Relaxed structures from a DFT study of Al on Ge's site next to Bi on Ge's site in Ge (Fd-3m)

They can include metastable forms and reference structures, such as a clean host or a free molecule. Learned potentials proposed many of the starting structures, and made any amorphous part.

A periodic cell (AlBiGe254), relaxed in HSE06:
256
Lattice="-11.372 11.372 11.372 11.372 -11.372 11.372 11.372 11.372 -11.372" pbc="T T T"
Ge 11.343 11.344 -8.535
Ge 12.793 7.106 -7.108
Ge 9.933 9.933 -7.106
Ge 7.106 12.793 -7.108
Ge 8.529 5.686 -5.685
Ge 5.685 8.529 -5.685
Ge 11.369 8.525 -5.686
Ge 8.525 11.369 -5.686
Ge 7.108 4.265 -4.263
Ge 4.265 7.108 -4.263
Ge 9.95 7.107 -4.263
Ge 12.79 9.945 -4.261
Ge 7.107 9.95 -4.263
Ge 9.945 12.79 -4.261
Ge 11.387 5.686 -2.859
Ge 5.686 11.388 -2.859
Ge 2.845 2.845 -2.844
Ge 8.532 2.843 -2.845
Ge 14.216 2.844 -2.845
Ge 5.689 5.689 -2.842
Ge 2.843 8.532 -2.845
Ge 8.526 8.526 -2.84
Ge 14.215 8.525 -2.841
Ge 11.37 11.37 -2.841
Ge 2.843 14.217 -2.845
Ge 8.525 14.215 -2.841
Ge 12.796 1.423 -1.421
Ge 18.478 1.429 -1.417
Ge 4.266 4.266 -1.423
Ge 9.974 4.267 -1.445
Ge 15.636 4.265 -1.422
Ge 7.107 7.107 -1.413
Ge 12.792 7.107 -1.421
Ge 9.948 9.948 -1.419
Ge 4.267 9.974 -1.445
Ge 1.423 12.796 -1.421
Ge 7.107 12.792 -1.421
Ge 4.265 15.636 -1.422
Ge 1.428 18.478 -1.417
Ge 8.531 0.001 -0.003
Ge 14.215 0.008 0.007
Ge 5.705 2.84 -0.019
Ge 11.374 2.843 -0.004
Ge 17.057 2.847 0.003
Ge 2.84 5.705 -0.019
Ge 8.554 5.667 -0.025
Ge 14.214 5.686 0
Ge 0.001 8.531 -0.003
Ge 11.369 8.526 0.003
Ge 5.667 8.554 -0.025
Ge 2.843 11.374 -0.004
Ge 8.526 11.369 0.003
Ge 0.007 14.215 0.007
Ge 5.685 14.214 0
Ge 2.847 17.057 0.003
Ge 18.478 -1.422 1.422
Ge 4.28 1.393 1.381
Ge 9.965 1.409 1.421
Ge 15.637 1.427 1.426
Ge 21.317 1.42 1.418
Ge 7.144 4.241 1.385
Ge 1.392 4.28 1.381
Ge 12.792 4.265 1.421
Ge 4.241 7.144 1.385
Ge 9.942 7.107 1.421
Ge 15.634 7.103 1.426
Ge 7.107 9.942 1.421
Ge 1.409 9.965 1.421
Ge 4.265 12.792 1.421
Ge 1.427 15.637 1.426
Ge 7.102 15.634 1.426
Ge -1.422 18.478 1.422
Ge 1.42 21.317 1.418
Ge 2.719 2.72 2.737
Al 5.846 5.847 2.682
Ge 8.53 -2.843 2.843
Ge 14.219 -2.846 2.844
Ge 5.685 -0.007 2.844
Ge 11.382 -0.008 2.842
Ge 17.057 0 2.843
Ge 8.548 2.84 2.824
Ge 14.213 2.846 2.843
Ge 19.897 2.841 2.841
Ge -0.007 5.685 2.844
Ge 11.37 5.689 2.84
Ge -2.844 8.53 2.843
Ge 2.84 8.548 2.824
Ge -0.008 11.383 2.842
Ge 5.689 11.37 2.84
Ge -2.846 14.219 2.844
Ge 2.846 14.214 2.843
Ge 0 17.057 2.843
Ge 2.841 19.897 2.841
Ge 8.554 8.554 2.862
Ge 7.148 1.393 4.249
Bi 4.291 4.291 4.238
Ge 1.393 7.148 4.249
Ge 4.266 -1.43 4.263
Ge 9.965 -1.434 4.262
Ge 15.637 -1.421 4.265
Ge 1.376 1.376 4.276
Ge 12.794 1.422 4.264
Ge -1.431 4.266 4.263
Ge 9.951 4.266 4.263
Ge 15.635 4.267 4.262
Ge 7.144 7.144 4.287
Ge 12.792 7.108 4.263
Ge -1.434 9.965 4.262
Ge 4.266 9.951 4.263
Ge 9.974 9.974 4.262
Ge 1.421 12.795 4.264
Ge 7.108 12.792 4.263
Ge -1.422 15.637 4.265
Ge 4.267 15.635 4.262
Ge 14.218 -5.687 5.687
Ge 5.688 -2.847 5.688
Ge 11.379 -2.85 5.685
Ge 2.843 -0.013 5.685
Ge 8.55 -0.02 5.689
Ge 14.215 0.002 5.684
Ge -0.014 2.844 5.685
Ge 11.373 2.845 5.684
Ge 17.057 2.849 5.68
Ge -2.847 5.688 5.688
Ge 8.548 5.705 5.689
Ge 14.213 5.685 5.683
Ge 5.705 8.548 5.689
Ge 11.374 8.532 5.685
Ge -0.02 8.55 5.689
Ge -2.85 11.379 5.685
Ge 2.845 11.373 5.684
Ge 8.532 11.374 5.685
Ge -5.687 14.218 5.687
Ge 0.002 14.216 5.684
Ge 5.685 14.214 5.683
Ge 2.849 17.057 5.68
Ge 5.792 2.72 5.809
Ge 2.719 5.792 5.809
Ge 12.793 -7.107 7.106
Ge 4.264 -4.266 7.108
Ge 9.946 -4.266 7.1
Ge 7.11 -1.427 7.109
Ge 12.795 -1.422 7.105
Ge 9.957 1.421 7.108
Ge 15.636 1.431 7.098
Ge -4.266 4.264 7.108
Ge 7.148 4.28 7.136
Ge 12.794 4.265 7.107
Ge -1.427 7.111 7.109
Ge 4.28 7.148 7.136
Ge 9.965 7.108 7.119
Ge 15.637 7.103 7.102
Ge -4.266 9.946 7.1
Ge 1.421 9.957 7.108
Ge 7.107 9.965 7.119
Ge -7.107 12.794 7.106
Ge -1.422 12.795 7.105
Ge 4.265 12.795 7.107
Ge 1.431 15.636 7.098
Ge 7.103 15.637 7.102
Ge 4.253 1.376 7.153
Ge 1.376 4.253 7.153
Ge 5.686 -5.687 8.529
Ge 11.364 -5.685 8.518
Ge 8.531 -2.846 8.53
Ge 11.376 -0.001 8.53
Ge 2.843 2.844 8.542
Ge 8.55 2.84 8.549
Ge -5.687 5.686 8.529
Ge 5.685 5.685 8.536
Ge 11.382 5.687 8.536
Ge -2.847 8.531 8.53
Ge 8.531 8.531 8.527
Ge 14.215 8.522 8.521
Ge 2.84 8.55 8.549
Ge -5.685 11.364 8.518
Ge -0.001 11.376 8.53
Ge 5.687 11.383 8.536
Ge 8.522 14.215 8.521
Ge 5.691 -0.028 8.557
Ge -0.029 5.692 8.557
Ge 9.938 -7.105 9.936
Ge 12.781 -4.264 9.936
Ge 9.95 -1.421 9.95
Ge -7.105 9.938 9.936
Ge -1.421 9.95 9.95
Ge -4.265 12.781 9.936
Ge 7.107 -4.266 9.951
Ge 4.263 -1.439 9.968
Ge 1.418 1.418 9.955
Ge 7.11 1.42 9.956
Ge -1.439 4.263 9.968
Ge 4.266 4.266 9.959
Ge 9.965 4.267 9.963
Ge -4.266 7.107 9.951
Ge 1.42 7.111 9.956
Ge 7.111 7.111 9.951
Ge 4.267 9.965 9.963
Ge 9.951 9.951 9.951
Ge 11.352 -8.532 11.351
Ge 8.528 -5.686 11.371
Ge 5.687 -2.853 11.382
Ge 2.843 -0.003 11.376
Ge 8.531 -0.001 11.375
Ge -0.003 2.843 11.376
Ge 5.688 2.841 11.376
Ge -2.854 5.687 11.382
Ge 2.841 5.688 11.376
Ge 8.53 5.686 11.372
Ge -5.687 8.529 11.371
Ge -0.001 8.531 11.375
Ge 5.685 8.53 11.372
Ge 11.371 8.526 11.37
Ge -8.532 11.352 11.35
Ge 8.525 11.371 11.37
Ge 7.106 -7.105 12.794
Ge 9.949 -4.261 12.79
Ge 1.42 -1.422 12.794
Ge 7.107 -1.422 12.795
Ge -1.422 1.42 12.794
Ge 4.264 1.421 12.795
Ge 9.946 1.429 12.795
Ge 1.421 4.264 12.795
Ge 7.107 4.267 12.795
Ge -7.105 7.106 12.794
Ge -1.422 7.107 12.795
Ge 4.267 7.107 12.794
Ge -4.261 9.95 12.79
Ge 1.428 9.946 12.794
Ge 5.685 -5.687 14.216
Ge 2.842 -2.843 14.215
Ge 0.015 0.016 14.215
Ge 5.686 0 14.216
Ge -2.843 2.842 14.215
Ge 2.849 2.849 14.216
Ge -5.687 5.685 14.216
Ge 0 5.686 14.216
Ge 5.685 5.685 14.215
Ge 8.518 8.519 14.214
Ge 7.106 -4.265 15.634
Ge 4.264 -1.421 15.636
Ge 1.431 1.431 15.637
Ge 7.103 1.427 15.636
Ge -1.422 4.264 15.636
Ge 4.267 4.267 15.638
Ge -4.265 7.106 15.634
Ge 1.426 7.103 15.636
Ge 7.102 7.103 15.639
Ge 5.685 -2.846 17.054
Ge 2.844 0.002 17.057
Ge 0.002 2.845 17.057
Ge -2.846 5.685 17.054
Ge 1.424 -1.422 18.478
Ge -1.422 1.424 18.478
Ge -0.001 -0.001 19.897
Ge 1.421 1.421 21.316

A periodic cell (AlBiGe254), relaxed in r2SCAN:
256
Lattice="-11.352 11.352 11.352 11.352 -11.352 11.352 11.352 11.352 -11.352" pbc="T T T"
Ge 11.322 11.322 -8.519
Ge 12.77 7.093 -7.095
Ge 9.914 9.915 -7.093
Ge 7.093 12.77 -7.095
Ge 8.513 5.675 -5.675
Ge 5.675 8.514 -5.675
Ge 11.349 8.51 -5.676
Ge 8.51 11.349 -5.676
Ge 7.095 4.258 -4.255
Ge 4.257 7.095 -4.255
Ge 9.932 7.094 -4.255
Ge 15.608 7.093 -4.256
Ge 7.094 9.933 -4.255
Ge 12.767 9.928 -4.253
Ge 9.927 12.767 -4.253
Ge 7.093 15.609 -4.256
Ge 11.367 5.676 -2.854
Ge 5.675 11.368 -2.854
Ge 2.84 2.84 -2.839
Ge 8.517 2.838 -2.84
Ge 14.191 2.838 -2.84
Ge 5.679 5.679 -2.836
Ge 2.838 8.517 -2.84
Ge 8.511 8.511 -2.835
Ge 14.19 8.51 -2.835
Ge 11.349 11.35 -2.836
Ge 2.838 14.192 -2.84
Ge 8.51 14.19 -2.835
Ge 12.773 1.421 -1.418
Ge 18.445 1.426 -1.415
Ge 4.258 4.259 -1.419
Ge 9.956 4.259 -1.443
Ge 15.608 4.258 -1.419
Ge 7.095 7.095 -1.411
Ge 12.769 7.094 -1.418
Ge 9.93 9.931 -1.417
Ge 4.259 9.957 -1.443
Ge 1.42 12.773 -1.418
Ge 7.094 12.77 -1.418
Ge 4.257 15.608 -1.419
Ge 1.426 18.446 -1.415
Ge 8.516 0.001 -0.002
Ge 14.19 0.008 0.008
Ge 5.695 2.835 -0.019
Ge 11.354 2.838 -0.003
Ge 17.026 2.842 0.003
Ge 2.835 5.696 -0.019
Ge 8.539 5.657 -0.026
Ge 14.188 5.675 0
Ge 0.001 8.516 -0.002
Ge 5.656 8.54 -0.026
Ge 11.349 8.511 0.003
Ge 8.511 11.349 0.003
Ge 2.838 11.354 -0.003
Ge 0.007 14.19 0.008
Ge 5.675 14.189 0
Ge 2.842 17.027 0.003
Ge 18.445 -1.42 1.42
Ge 4.271 1.389 1.377
Ge 9.947 1.407 1.419
Ge 15.609 1.425 1.424
Ge 21.279 1.417 1.416
Ge 7.131 4.235 1.382
Ge 1.388 4.272 1.377
Ge 12.769 4.258 1.419
Ge 4.235 7.132 1.382
Ge 9.925 7.095 1.419
Ge 15.606 7.09 1.424
Ge 1.406 9.948 1.419
Ge 7.095 9.925 1.419
Ge 4.257 12.769 1.419
Ge 1.424 15.609 1.424
Ge 7.089 15.607 1.424
Ge -1.42 18.446 1.42
Ge 1.417 21.279 1.416
Ge 2.71 2.71 2.728
Al 5.838 5.839 2.675
Ge 8.514 -2.839 2.839
Ge 14.194 -2.841 2.839
Ge 5.675 -0.007 2.839
Ge 11.362 -0.008 2.837
Ge 17.026 0 2.838
Ge 8.532 2.835 2.818
Ge 14.188 2.841 2.839
Ge 19.861 2.836 2.836
Ge -0.008 5.675 2.839
Ge 11.35 5.679 2.835
Ge 17.027 5.675 2.839
Ge -2.839 8.515 2.839
Ge 2.835 8.533 2.818
Ge -0.008 11.363 2.837
Ge 5.679 11.351 2.835
Ge -2.841 14.194 2.839
Ge 2.841 14.188 2.839
Ge 0 17.027 2.838
Ge 5.674 17.027 2.839
Ge 2.835 19.862 2.836
Ge 8.539 8.54 2.857
Ge 7.136 1.389 4.242
Bi 4.284 4.284 4.23
Ge 1.388 7.137 4.242
Ge 4.258 -1.428 4.256
Ge 9.948 -1.432 4.254
Ge 15.609 -1.419 4.258
Ge 1.372 1.372 4.268
Ge 12.771 1.419 4.257
Ge -1.429 4.258 4.256
Ge 9.933 4.259 4.255
Ge 15.607 4.259 4.255
Ge 7.131 7.132 4.279
Ge 12.769 7.095 4.256
Ge -1.433 9.949 4.254
Ge 4.258 9.934 4.255
Ge 9.956 9.957 4.255
Ge 1.419 12.772 4.257
Ge 7.095 12.769 4.256
Ge -1.42 15.61 4.258
Ge 4.259 15.608 4.255
Ge 14.193 -5.677 5.678
Ge 5.678 -2.842 5.678
Ge 11.359 -2.846 5.676
Ge 2.838 -0.013 5.676
Ge 8.536 -0.021 5.679
Ge 14.19 0.002 5.675
Ge -0.014 2.839 5.676
Ge 11.352 2.84 5.674
Ge 17.027 2.844 5.67
Ge -2.843 5.678 5.678
Ge 8.532 5.696 5.679
Ge 14.188 5.675 5.673
Ge -0.022 8.537 5.679
Ge 5.695 8.533 5.679
Ge 11.354 8.517 5.676
Ge -2.846 11.36 5.676
Ge 2.84 11.353 5.674
Ge 8.517 11.354 5.676
Ge -5.677 14.193 5.678
Ge 0.001 14.19 5.675
Ge 5.675 14.188 5.673
Ge 2.843 17.027 5.67
Ge 5.786 2.71 5.804
Ge 2.71 5.787 5.804
Ge 12.771 -7.094 7.094
Ge 9.928 -4.258 7.088
Ge 7.098 -1.425 7.097
Ge 12.772 -1.419 7.093
Ge 4.246 1.372 7.142
Ge 9.939 1.418 7.096
Ge 15.608 1.429 7.085
Ge 1.372 4.247 7.142
Ge 7.136 4.272 7.125
Ge 12.771 4.258 7.095
Ge -1.425 7.098 7.097
Ge 4.271 7.137 7.125
Ge 9.947 7.095 7.107
Ge 15.609 7.09 7.09
Ge -4.259 9.929 7.088
Ge 1.418 9.94 7.096
Ge 7.095 9.948 7.107
Ge -7.095 12.771 7.094
Ge -1.42 12.773 7.093
Ge 4.257 12.772 7.095
Ge 1.428 15.609 7.085
Ge 7.089 15.609 7.09
Ge 5.675 -5.677 8.514
Ge 11.344 -5.675 8.504
Ge 8.515 -2.842 8.515
Ge 5.681 -0.03 8.544
Ge 11.355 -0.001 8.515
Ge 2.838 2.839 8.528
Ge 8.536 2.835 8.535
Ge -5.678 5.676 8.514
Ge -0.03 5.681 8.544
Ge 5.675 5.675 8.521
Ge 11.362 5.677 8.522
Ge -2.842 8.516 8.515
Ge 2.835 8.537 8.535
Ge 8.516 8.516 8.513
Ge 14.19 8.506 8.506
Ge -5.675 11.344 8.504
Ge -0.002 11.356 8.515
Ge 5.677 11.363 8.522
Ge 11.35 11.351 8.51
Ge 8.506 14.19 8.506
Ge 9.919 -7.092 9.918
Ge 7.094 -4.258 9.934
Ge 12.758 -4.257 9.918
Ge 9.932 -1.418 9.933
Ge 1.415 1.415 9.938
Ge 7.098 1.417 9.939
Ge 4.258 4.258 9.942
Ge 9.948 4.26 9.947
Ge -4.259 7.094 9.934
Ge 1.417 7.098 9.939
Ge 7.098 7.098 9.934
Ge -7.093 9.92 9.918
Ge -1.419 9.933 9.933
Ge 4.259 9.949 9.947
Ge 9.933 9.934 9.933
Ge -4.257 12.759 9.918
Ge 4.255 -1.437 9.952
Ge -1.438 4.255 9.952
Ge 11.33 -8.517 11.33
Ge -8.517 11.331 11.33
Ge 8.513 -5.676 11.351
Ge 5.676 -2.849 11.363
Ge 2.838 -0.003 11.356
Ge 8.515 -0.001 11.356
Ge -0.003 2.838 11.356
Ge 5.678 2.836 11.356
Ge -2.849 5.677 11.363
Ge 2.835 5.678 11.356
Ge 8.514 5.676 11.353
Ge -5.677 8.513 11.351
Ge -0.002 8.516 11.356
Ge 5.675 8.515 11.353
Ge 11.35 8.51 11.35
Ge 8.51 11.351 11.35
Ge 7.093 -7.093 12.772
Ge 9.932 -4.254 12.768
Ge 1.417 -1.419 12.772
Ge 7.094 -1.42 12.773
Ge -1.42 1.418 12.772
Ge 4.256 1.419 12.773
Ge 9.928 1.426 12.772
Ge 1.418 4.257 12.773
Ge 7.094 4.259 12.772
Ge -7.093 7.094 12.772
Ge -1.42 7.094 12.773
Ge 4.259 7.095 12.772
Ge -4.254 9.932 12.768
Ge 1.426 9.929 12.772
Ge 2.836 -2.838 14.191
Ge 0.015 0.016 14.191
Ge 5.675 0 14.191
Ge -2.838 2.837 14.191
Ge 2.843 2.844 14.191
Ge 0 5.676 14.191
Ge 5.674 5.675 14.191
Ge 8.502 8.503 14.189
Ge 7.093 -4.257 15.607
Ge 4.256 -1.419 15.608
Ge 1.428 1.429 15.609
Ge 7.089 1.425 15.609
Ge -1.42 4.256 15.608
Ge 4.259 4.259 15.61
Ge -4.258 7.094 15.607
Ge 1.424 7.09 15.609
Ge 7.089 7.09 15.611
Ge 5.674 -2.841 17.024
Ge 2.839 0.002 17.028
Ge 0.001 2.84 17.028
Ge -2.841 5.675 17.024
Ge 1.421 -1.419 18.445
Ge -1.42 1.422 18.445
Ge 1.418 1.418 21.278
